Computed values

r²SCAN predicts that YZr2Zn in P4mm has a cell parameter a of 3.331 Å and a length of lattice vector c of 8.322 Å.
r²SCAN predicts that Y substituting for V (12-fold site) in V5Se4 in I4/m (1 in 15) has a cell parameter a of 9.447 Å, a length of lattice vector c of 3.334 Å, a ⟨d⟩ from the doped site to its 12 NNs of 2.809 Å and a volumetric strain based on volume per atom of 3.734 %.
GGA-PBEsol predicts that an Au substitutional on Nb (Au_{Nb}) in m-LaNbO4 (on 1 of 4 sublattice sites) (remark: doubtful: the cells may differ in a second way, such as a distortion that only some of them made, so their differences needn't come from the stated change) has a cell parameter a of 7.131 Å, a b-axis lattice constant of 11.26 Å, a length of lattice vector c of 5.129 Å and a volumetric strain based on volume per atom of -1.803 %.
HSE06+D3 gives a Se substitutional on I (Se_{I}) (site 1 of 2) in NbBr2I2 in Immm (on 1 of 16 sublattice sites) a cell parameter a of 7.590 Å, a b-axis lattice constant of 8.667 Å, a length of lattice vector c of 10.21 Å, a ⟨d⟩ from the doped site to its 2 NNs of 2.462 Å and a volumetric strain based on volume per atom of -0.365 %.
r²SCAN predicts that ZrTiN in Pmmn has a cell parameter a of 3.188 Å, a b-axis lattice constant of 4.108 Å and a length of lattice vector c of 6.624 Å.
HSE06+D3 predicts that P2S3 in Pmn2_1 has a cell parameter a of 10.58 Å, a b-axis lattice constant of 5.321 Å and a length of lattice vector c of 4.555 Å.
HSE06 predicts that Ir substituting for Si (site 2 of 2) in coesite (SiO2) in C2/c (1 in 8) has a cell parameter a of 7.565 Å, a b-axis lattice constant of 12.00 Å, a length of lattice vector c of 7.178 Å, a ⟨d⟩ from the doped site to its 4 NNs of 1.904 Å and a volumetric strain based on volume per atom of 0.934 %.
GGA-PBEsol gives a Rh substitutional on Ti (Rh_{Ti}) in Ba2TiO4 in P2_1/c (on 1 of 4 sublattice sites) a cell parameter a of 6.064 Å, a b-axis lattice constant of 7.645 Å, a length of lattice vector c of 11.72 Å, a ⟨d⟩ from the doped site to its 4 NNs of 1.895 Å and a volumetric strain based on volume per atom of -0.349 %.
HSE06 predicts that Zn5S2Te3 in I-4m2 has a cell parameter a of 4.163 Å, a length of lattice vector c of 28.98 Å, a calculated density of 5.117 g/cc, an average nearest-neighbor distance of 2.518 Å and a separation of the closest pair of atoms of 2.409 Å.
r²SCAN gives Hf2Ta5NbC6 in R3m (intermediate pair configuration) a cell parameter a of 6.325 Å, a length of lattice vector c of 30.80 Å and a shortest Nb···Nb pair distance d_min of 4.409 Å.
HSE06 predicts that CdGa4P4Se in Cm has a cell parameter a of 6.774 Å, a b-axis lattice constant of 3.913 Å, a length of lattice vector c of 16.55 Å, a calculated density of 4.541 g/cc, an average nearest-neighbor distance of 2.395 Å and a mean bond length at the Se site for 4-fold coordination of 2.570 Å.
r²SCAN predicts that W substituting for As in TaAs in I41md (10% W) has a cell parameter a of 3.514 Å, a length of lattice vector c of 11.30 Å, a ⟨d⟩ from the doped site to its 6 NNs of 2.667 Å and a volumetric strain based on volume per atom of 0.486 %.